{"compound": "Mg3Cd3Se4S2", "space_group": "Cm, No. 8", "method": "PBE+D2", "remark": "doubtful: it includes the strain energy of another functional's geometry", "enthalpy of mixing ΔH_mix from the P3m1 end members MgCdS2 and MgCdSe2 [meV per atom]": 1.431}